Within r2SCAN shifted to the HSE06 gap, K2TaSbO6 (Fm-3m) is found to have a refractive index in the long-wavelength limit of 1.97, an electronic dielectric constant of 3.88, a n(589 nm) of 2.01, an Abbe value of 35, a direct absorption onset at α = 1 μm⁻¹ of 5.59 eV and a calculated absorption onset relative to the band gap of 1.15 eV.